Simulation summary

HSE06 on r2SCAN geometries gives a Ga atom (bonded to 4 O; to 5 O without the defect; 2.27 Å from the defect) at an O vacancy (charge +2; the missing O was bonded to 1 Ga and 3 Zn; nearest metals Zn at 2.1 Å, Ga at 2.3 Å, Zn at 2.5 Å, Zn at 2.6 Å and Zn at 3.1 Å) in amorphous multicomponent oxide with In, Ga and Zn cations in a mole ratio of 1:3:6 (remark: such values missed their lab check; a learned potential made the glass; includes a lasting rearrangement of the glass) a quadrupole coupling C_Q of ⁷¹Ga of 13.5 MHz. r2SCAN gives a Ga atom (bonded to 4 O; 3.69 Å from the defect) at an O vacancy (charge 0; the missing O was bonded to 1 In and 3 Zn; nearest metals Zn at 1.7 Å, Zn at 1.9 Å, In at 2.0 Å, Zn at 2.5 Å and Ga at 3.5 Å) in amorphous InGaZnO4 (remark: such values missed their lab check; a learned potential made the glass; it may ionize in a larger cell) a quadrupole coupling C_Q of ⁷¹Ga of 17.8 MHz and a field-gradient asymmetry η of 0.87. r2SCAN gives a Ga atom (bonded to 4 O; 3.78 Å from the defect) at an O vacancy holding one H (charge +1; as H on metal; the missing O was bonded to 2 Ga and 2 Zn; nearest metals Ga at 1.8 Å, Zn at 2.1 Å, Ga at 2.4 Å, Zn at 2.6 Å and Ga at 3.4 Å) in amorphous GaZnO_x (Ga/Zn = 2/1) (remark: such values missed their lab check; a learned potential made the glass) a quadrupole coupling C_Q of ⁷¹Ga of 28.4 MHz and a field-gradient asymmetry η of 0.72. HSE06 on r2SCAN geometries gives a Ga atom (bonded to 4 O at 1.82 to 1.87 Å) in amorphous In-Ga-Zn oxide (In:Ga:Zn = 2:1:1) (defect-free, quenched sample 2) (remark: such values missed their lab check; a learned potential made the glass) a quadrupole coupling C_Q of ⁷¹Ga of -12.4 MHz. HSE06 on r2SCAN geometries gives a Ga atom (bonded to 4 O; 3.87 Å from the defect) at an O vacancy (charge +2; the missing O was bonded to 1 In, 1 Ga and 1 Zn; nearest metals In at 2.2 Å, Ga at 2.5 Å, Zn at 2.7 Å, Zn at 3.0 Å and Ga at 3.8 Å) in amorphous multicomponent oxide with In, Ga and Zn cations in a mole ratio of 1:3:2 (remark: such values missed their lab check; a learned potential made the glass; includes a lasting rearrangement of the glass) a quadrupole coupling C_Q of ⁷¹Ga of -19.0 MHz. HSE06 on r2SCAN geometries gives a Ga atom (bonded to 5 O; 3.87 Å from the defect) at interstitial H (charge -1; as H on metal; nearest metals Ga at 1.5 Å, Ga at 2.5 Å, In at 2.5 Å, Ga at 3.0 Å and Ga at 3.2 Å) in amorphous InGaO_x (In/Ga = 1/5) (remark: such values missed their lab check; a learned potential made the glass; usually not the lowest form at this charge; includes a lasting rearrangement of the glass) a quadrupole coupling C_Q of ⁷¹Ga of -22.8 MHz. HSE06 on r2SCAN geometries predicts that a Ga atom (neighbours O at 1.81, 1.84 and 1.85 Å; H at 1.74 Å; nearest metal In at 3.04 Å; 1.74 Å from the defect) at an O vacancy holding one H (charge +1; as H on metal; the missing O was bonded to 1 In and 2 Ga; nearest metals Ga at 1.9 Å, In at 2.0 Å, Ga at 2.9 Å, In at 3.1 Å and Zn at 3.3 Å) in amorphous multicomponent oxide with In, Ga and Zn cations in a mole ratio of 1:2:1 (remark: such values missed their lab check; a learned potential made the glass; includes a lasting rearrangement of the glass) has a quadrupole coupling C_Q of ⁷¹Ga of 29.9 MHz and a field-gradient asymmetry η of 0.52. r2SCAN gives a Ga atom (bonded to 4 O at 1.85 to 1.89 Å) in amorphous multicomponent oxide with In, Ga and Zn cations in a mole ratio of 3:1:1 (defect-free, quenched sample 4) (remark: such values missed their lab check; a learned potential made the glass) a quadrupole coupling C_Q of ⁷¹Ga of 27.6 MHz and a field-gradient asymmetry η of 0.57. LAK on r2SCAN geometries gives a Ga atom (bonded to 4 O at 1.83 to 1.88 Å) in amorphous Ga-Zn oxide (Ga:Zn = 5:1) (defect-free, quenched sample 2) (remark: such values missed their lab check; a learned potential made the glass) a quadrupole coupling C_Q of ⁷¹Ga of 19.9 MHz. r2SCAN gives a Ga atom (bonded to 5 O at 1.81 to 2.11 Å) in amorphous InGaO_x (In/Ga = 1/1) (defect-free, quenched sample 4) (remark: such values missed their lab check; a learned potential made the glass) a quadrupole coupling C_Q of ⁷¹Ga of -19.0 MHz and a field-gradient asymmetry η of 0.70. HSE06 on r2SCAN geometries gives a Ga atom (bonded to 4 O; 3.77 Å from the defect) at an O vacancy holding one H (charge +1; as H on metal; the missing O was bonded to 1 In and 2 Ga; nearest metals Ga at 1.9 Å, In at 2.5 Å, Ga at 2.9 Å, Ga at 2.9 Å and Ga at 3.3 Å) in amorphous In-Ga-Zn oxide (In:Ga:Zn = 1:4:1) (remark: such values missed their lab check; a learned potential made the glass; the sign means little, as η is near 1) a quadrupole coupling C_Q of ⁷¹Ga of -16.7 MHz. r2SCAN predicts that a Ga atom (bonded to 4 O; to 5 O without the defect; 3.80 Å from the defect) at an O vacancy (charge +2; the missing O was bonded to 3 Ga; nearest metals Ga at 2.1 Å, Ga at 2.4 Å, Ga at 3.0 Å, Ga at 3.2 Å and Ga at 3.5 Å) in amorphous Ga2O3 (remark: such values missed their lab check; a learned potential made the glass; the structure isn't a minimum in HSE06; includes a lasting rearrangement of the glass) has a quadrupole coupling C_Q of ⁷¹Ga of 24.3 MHz and a field-gradient asymmetry η of 0.53.